Calculated properties

L10 GaMn(110) surface in P4/mmm (9.4 Å film) was studied in DFT (LDA), where its density of states within about 0.2 eV of the Fermi level equals 0.679 states/eV per atom, its spin polarisation near the Fermi level equals -3.89 % and its largest spin moment on one atom equals 2.514 μB.

Within r²SCAN+rVV10, orthorhombic Cu2GeSe3(010) surface (11.9 Å film) (remark: doubtful) is found to have a density of states within about 0.2 eV of the Fermi level of 0.125 states/eV per atom.

Within rev-vdW-DF2, W2Hf2N5(010) surface in C2/m (4.3 Å film) is found to have a density of states within about 0.2 eV of the Fermi level of 0.372 states/eV per atom.

Within DFT-PBE, the (0001) surface of Ti3S4 in P63/m (8.4 Å film) is found to have a density of states within about 0.2 eV of the Fermi level of 0.772 states/eV per atom.

Within DFT (LDA), CoScTeSe(11-20) surface in P3m1 (7.4 Å film) is found to have a density of states within about 0.2 eV of the Fermi level of 1.121 states/eV per atom.

Within DFT (LDA), a (111) film of Fe (about 8 Å thick, with Ag for the outermost Fe) is found to have a density of states within about 0.2 eV of the Fermi level of 0.679 states/eV per atom, a spin polarisation near the Fermi level of -47.68 % and a largest spin moment on one atom of 2.746 μB.

PdPtFe2(100) surface in I4/mmm (5.7 Å film) was studied in DFT-PBE, where its density of states within about 0.2 eV of the Fermi level equals 0.872 states/eV per atom, its spin polarisation near the Fermi level equals -65.18 % and its largest spin moment on one atom equals 3.323 μB.

A (100)-cut slab of BiIn (about 10 Å thick) was studied in DFT (LDA), where its density of states within about 0.2 eV of the Fermi level equals 0.404 states/eV per atom.

Within DFT (LDA), AlCu4 in R-3m is found to have a density of states within about 0.2 eV of the Fermi level of 0.294 states/eV per atom.

AuMg3(0001) surface in P6_3/mmc (12.8 Å film) was studied in DFT-PBE (remark: doubtful), where its density of states within about 0.2 eV of the Fermi level equals 0.345 states/eV per atom.

The (010) surface of Nb3V2N5 in Amm2 (21.4 Å film) was studied in DFT-PBEsol, where its density of states within about 0.2 eV of the Fermi level equals 0.305 states/eV per atom.

Within DFT (LDA), AlCoW(0001) surface in P3_112 (4.3 Å film) is found to have a density of states within about 0.2 eV of the Fermi level of 0.691 states/eV per atom.

Within PW91, fcc Ti(001) surface (10.3 Å film) is found to have a density of states within about 0.2 eV of the Fermi level of 1.991 states/eV per atom.

B20 MnSi(001) surface in P2_13 (9.1 Å film) was studied in DFT (LDA), where its density of states within about 0.2 eV of the Fermi level equals 0.606 states/eV per atom, its spin polarisation near the Fermi level equals -21.12 % and its largest spin moment on one atom equals 3.150 μB.

Within DFT-r2SCAN, NiLaBN(100) surface in P4/nmm (5.6 Å film) is found to have a density of states within about 0.2 eV of the Fermi level of 0.496 states/eV per atom.

MoB4(110) surface in Immm (5.1 Å film) was studied in DFT (LDA), where its density of states within about 0.2 eV of the Fermi level equals 0.398 states/eV per atom.

Within DFT (LDA), TiGeSi(001) surface in C2/c (8.7 Å film) is found to have a density of states within about 0.2 eV of the Fermi level of 0.767 states/eV per atom.

Within DFT-PBE, MnP-type NiSi(001) surface (5.6 Å film) is found to have a density of states within about 0.2 eV of the Fermi level of 0.625 states/eV per atom.

cubic LaH2(311) surface (10.1 Å film) was studied in DFT-PBEsol, where its density of states within about 0.2 eV of the Fermi level equals 0.381 states/eV per atom.

β-PdBi2 was studied in DFT-PBEsol, where its density of states within about 0.2 eV of the Fermi level equals 0.425 states/eV per atom and its mean Fermi velocity equals 8.484 10⁵ m/s.

Within DFT-PBE, ScGe(010) surface in Cmcm (10.0 Å film) is found to have a density of states within about 0.2 eV of the Fermi level of 0.550 states/eV per atom.

In2Hg(100) surface in I4/mmm (5.1 Å film) was studied in DFT-PBE, where its density of states within about 0.2 eV of the Fermi level equals 0.398 states/eV per atom.

Within DFT (LDA), an isolated sheet of TaGaTe4 in P2/m (3 layers) is found to have a density of states within about 0.2 eV of the Fermi level of 0.484 states/eV per atom.

Within RPBE, Ag3As(0001) surface in P6_3/mmc (4.8 Å film) is found to have a density of states within about 0.2 eV of the Fermi level of 0.322 states/eV per atom.

Within DFT-PBEsol, WGeSi in I4mm is found to have a density of states within about 0.2 eV of the Fermi level of 0.160 states/eV per atom, a mean Fermi velocity of 4.957 10⁵ m/s, a shear modulus (Hill average) of 168.1 GPa, a Young's modulus (Hill average) of 399.4 GPa, an elastic constant C11 of 388.2 GPa and an elastic constant C12 of 137.1 GPa.

Hf2ZrSe5Te in Cm was studied in DFT (LDA) (remark: doubtful), where its density of states within about 0.2 eV of the Fermi level equals 0.118 states/eV per atom.

MoP(10-10) surface in P6_3/mmc (8.3 Å film) was studied in PW91, where its density of states within about 0.2 eV of the Fermi level equals 0.667 states/eV per atom.

Within DFT (LDA), AlMn2Ta in Fm-3m is found to have a density of states within about 0.2 eV of the Fermi level of 0.803 states/eV per atom, a mean Fermi velocity of 2.291 10⁵ m/s, a spin polarisation near the Fermi level of -86.04 % and a largest spin moment on one atom of 1.119 μB.

The (11-20) surface of GeSiCSn in P3m1 (5.6 Å film) was studied in DFT-PBE, where its density of states within about 0.2 eV of the Fermi level equals 0.349 states/eV per atom.

Within DFT-r2SCAN, a (10-10)-cut slab of Al2Ru (about 15 Å thick ({211} on the underlying cubic axes)) (remark: doubtful) is found to have a density of states within about 0.2 eV of the Fermi level of 0.526 states/eV per atom.

A sheet of NbSe2 in P63/mmc (3 layers) was studied in LDA (VWN), where its density of states within about 0.2 eV of the Fermi level equals 0.902 states/eV per atom.

Within DFT-PBE, RhLaGe3 in I4mm is found to have a density of states within about 0.2 eV of the Fermi level of 0.343 states/eV per atom.